Simulation summary

* ordered W<sub>0.5</sub>Mo<sub>0.5</sub>N in P-3m1, (10-10) in-plane biaxial strain of +2.4%, no out-of-plane cell relaxation: DFT-PBE density of states within about 0.2 eV of the Fermi level 0.496 states/eV per atom, mean Fermi velocity 6.734 10⁵ m/s, energy relative to the unstrained cell 30.89 meV/atom, mean in-plane stress, positive in tension 19.40 GPa